Simulation summary

- C8H9NS (space group P21/c, no. 14): r2SCAN+rVV10 nearest-neighbour H–N distance 1.01 angstrom, nearest-neighbour C–H distance 1.08 angstrom, nearest-neighbour C–N distance 1.32 angstrom, C–C nearest-neighbor distance 1.39 angstrom, nearest-neighbour C–S distance 1.67 angstrom